Calculated properties

TiSi (Pnma), randomly placed Si atoms on Ti sites, 3.1 per 100 lattice sites, or 6% of the Ti sites
functional: DFT-PBEsol
shortest Ti–Ti distance: 3.09 Å
minimum interatomic distance r_min for Ti-Si pairs: 2.49 Å
shortest Si–Si distance: 2.27 Å

titanium disilicide (Fddd), disorder due to antisite defects, long-range order parameter 0.89, where 1 is ordered and 0 random
functional: DFT-PBEsol
shortest Ti–Ti distance: 2.56 Å
minimum interatomic distance r_min for Ti-Si pairs: 2.42 Å
shortest Si–Si distance: 2.29 Å

titanium nitride (Fm-3m), vacancies created by randomly removing Ti atoms, 12.0 per 100 lattice sites, or 24% of the Ti sites
functional: DFT-PBEsol
shortest Ti–Ti distance: 2.73 Å
minimum interatomic distance r_min for Ti-N pairs: 1.76 Å
shortest N–N distance: 2.65 Å

titanium aluminide (P4/mmm), Al randomly substituted for Ti, 2.9 per 100 lattice sites, or 6% of the Ti sites
functional: DFT-PBEsol
shortest Ti–Ti distance: 2.75 Å
minimum interatomic distance r_min for Ti-Al pairs: 2.69 Å
shortest Al–Al distance: 2.76 Å